DFT results

Within DFT-HSE06, Al_Hf-Sc_Hf in HfO2 (hafnium dioxide) (space group Pca21, #29) (charge -1, spin 1/2, about C1 symmetry, nucleus: Hf with 7 O at 2.03 to 2.29 Å, 2.29 Å from the atom with the most spin) (remark: this charge is never the stable one; the electron may be partly the host's own) is found to have a net spin within the atom's Voronoi cell of -0.007 electrons and a d-projected spin magnetization within the atom's PAW sphere of -0.006 electrons.